First-principles data

formula & space group & method & result \\
\hline
monoclinic Ge$_{3}$Hf$_{4}$Si & Pm, monoclinic & AM05 & heat of formation -0.8 eV per atom \\
Zn2SnGePAs3 & P1 & r2SCAN+D3(BJ) & calculated VBM–CBM gap 0.8 eV \\